Computed values

According to DFT-PBE, InGa2AlO6 (space group R3) (remark: doubtful: it includes the strain energy of another functional's geometry) has an E_form of -2.0 eV atom⁻¹.